| crystal | space group | functional | remark | mixing energy relative to Zr3GeO8 and Sn3GeO8 in the I-42m structure [meV per atom] |
|---|---|---|---|---|
| tetragonal Zr2SnGeO8 | I-42m, no. 121 | DFT-LDA | doubtful: the cell and its end members may not have kept one structure | 33.74 |